DFT results

Formula	Symmetry	Method	Remark	ΔH$_f$ [eV per atom]
HgMg$_3$O$_6$Zn$_2$	C2	revPBE+D3(BJ)	doubtful: it includes the strain energy of another functional's geometry	-1.78